DFT results

* monoclinic Hf2S2Se4V (Cm), +2% biaxial strain in the (001) plane: rev-vdW-DF2 electronic DOS in a window of about ±0.2 eV centered on the Fermi energy 0.535 states/eV per atom, spin polarisation near the Fermi level 83.35 %, largest single-site spin moment (m_max) 1.240 Bohr magnetons, strain energy 6.420 meV/atom, mean in-plane normal stress in the tension-positive convention 2.252 GPa
* monoclinic Fe3Ni4Pt (C2/m): LDA+SOC electronic DOS in a window of about ±0.2 eV centered on the Fermi energy 0.922 states/eV per atom, largest single-site spin moment (m_max) 2.598 Bohr magnetons, magnitude of the largest atomic orbital magnetic moment 0.079 Bohr magnetons
* CrMn2Pd (Fm-3m): PBEsol+SOC (remark: doubtful: the cells may be in different spin or electronic states, so their differences needn't come from the stated change) electronic DOS in a window of about ±0.2 eV centered on the Fermi energy 2.654 states/eV per atom, largest single-site spin moment (m_max) 3.469 Bohr magnetons, magnitude of the largest atomic orbital magnetic moment 0.031 Bohr magnetons
* orthorhombic Hf2RuSn2Zr4 (Amm2): GGA-PBEsol electronic DOS in a window of about ±0.2 eV centered on the Fermi energy 1.040 states/eV per atom, Hill-averaged shear modulus G_H 49.98 GPa, VRH-averaged elastic modulus E 131.8 GPa, VRH Poisson's ratio 0.319, polycrystalline P-wave velocity 4.488 km/s, aggregate shear-wave velocity V_S 2.314 km/s